Within r2SCAN, a carbon dopant on a phosphorus site paired with a phosphorus vacancy in InP (charge +2, Cs symmetry, local vibrational mode: the 2nd highest of 3) is found to have a fraction of the mode's kinetic energy localized on the defect's C atom of 0.95, a kinetic energy distribution (KED) fraction for the more strongly contributing of 2 In atoms located 2.23 Å from the defect C of 0.02, a fraction of the mode's kinetic energy on an In atom 2.23 Å from the defect's C (smaller fraction of 2 such atoms) of 0.02 and a tilt of the defect C atom's oscillation direction away from ⟨110⟩ of 0 deg.
Within r2SCAN, B on Ga's site next to Be on Ga's site in wurtzite GaN (P63mc) (charge 0, Cs symmetry, local vibrational mode: the 3rd highest of 11) (remark: may lie within the host's longitudinal optical band) is found to have a fraction of the mode's kinetic energy localized on the defect's Be atom of 0.46, a mode kinetic energy fraction on N at 1.71 Å from the defect's Be of 0.12, a mode kinetic energy fraction on N at 1.70 Å from the defect's Be of 0.10, a mode kinetic energy fraction on N at 1.69 Å from the defect's Be of 0.06, a fraction of the mode's kinetic energy localized on the defect's B atom of 0.05 and a vibration angle of the defect's Be atom with respect to the c-axis of 90 deg.